First-principles data

GGA-PBEsol predicts that ordered In0.8Al0.2P (I-4m2, #119) (remark: without LO-TO splitting) has a top zone-centre optical mode of 406 cm-1.